At the DFT (PBEsol) level, Cu3Au2Sn in C2, #5 shows a volume of 15 Å³ per atom.
At the PET-OMat-S (machine-learned potential) level, YCu3P2 in P-3m1, #164 shows a volume of 15 Å³ per atom.
At the DFT (LDA) level, Pb3SeTe2 in C2/c, #15 shows a volume of 31 Å³ per atom.
At the MACE-MPA-0 (machine-learned potential) level, Pt2NiGe4 in R-3m, #166 shows a volume of 17 Å³ per atom.
At the DFT (r2SCAN) level, YSbS3 in P21/m shows a volume of 23 Å³ per atom.
According to DFT (r2SCAN), ordered Ba0.2Ca0.8Te0.6Se0.4 in Cm, #8 has a volume of 32 Å³ per atom.
According to DFT (r2SCAN), ordered Bi2Sn0.5Si0.5O5 in Cm, #8 has a volume of 15 Å³ per atom.
At the DFT (r2SCAN) level, ScNiC2 in P4/nmm shows a volume of 10 Å³ per atom.